DFT results

At the DFT-LDA level, gallium on the tungsten site (Ga_W) in cubic O3W (1/8 substitution) shows a theoretical energy gap between occupied and unoccupied states of 0.000 eV.
At the AM05 level, As substituting for O (site 2 of 2) in BeH2O2 (P212121) (1 in 16) shows a theoretical energy gap between occupied and unoccupied states of 0.713 eV.
At the HSE level, a neutral germanium antisite on the tin site (Ge_Sn) (site 5 of 6) in GeSiSn3 (Cm, No. 8) (30 atoms per supercell) shows a theoretical energy gap between occupied and unoccupied states of 0.037 eV.
According to GGA-PBEsol, neutral fluorine in an interstitial position (F_i) in In2N4ScY (I4/mmm, No. 139) (32 atoms per supercell) has a theoretical energy gap between occupied and unoccupied states of 0.000 eV.
At the r²SCAN+D3(BJ)-ATM level, a neutral gallium vacancy (V_Ga) (site 1 of 4) in AsGa2InSb2 (Pm, No. 6) (24 atoms per supercell) shows a theoretical energy gap between occupied and unoccupied states of 0.000 eV.
According to HSE06+D3(BJ), P substituting for S (site 3 of 5) in Mo4S5Se2Te (P3m1) (1 in 15) has a theoretical energy gap between occupied and unoccupied states of 0.000 eV.
According to HSE, a neutral gallium antisite on the phosphorus site (Ga_P) (site 1 of 3) in AlGaPSb (P3m1, No. 156) (48 atoms per supercell) (remark: doubtful: the moment doesn't fit the electron count, so bands are partly filled on this k-mesh) has a theoretical energy gap between occupied and unoccupied states of 0.000 eV, a total spin moment ms of the cell of 1 μB and a largest on-site spin moment of 0.167 μB.
At the rVV10 level, rhenium on the antimony site (Re_Sb) (next to 6 Se) in Sb2Se2Te (R3m, No. 160) (Re doping level: 25%) shows a theoretical energy gap between occupied and unoccupied states of 0.000 eV.
At the GGA-PBEsol level, Ti substituting for In (site 3 of 7) in In7AlP2Sb6 (Pm) (1 in 14) shows a theoretical energy gap between occupied and unoccupied states of 0.000 eV.
At the HSE level, selenium on the antimony site (Se_Sb) (next to 4 Ga) in As2Ga4InSb3 (Cm, No. 8) (1/9 substitution) shows a theoretical energy gap between occupied and unoccupied states of 0.000 eV.
According to HSE, a neutral Ga vacancy (next to 1 N) in Ga3NP2 (Imm2) (30-atom cell) (remark: doubtful: the k-mesh, or the interpolation on it, may be too coarse) has a theoretical energy gap between occupied and unoccupied states of 0.100 eV.
According to HSE, silicon on the oxygen site (Si_O) in zircon-type GdO4V (Si doping level: 4.17%) has a theoretical energy gap between occupied and unoccupied states of 1.401 eV, a total spin moment ms of the cell of 44 μB and a largest on-site spin moment of 6.953 μB.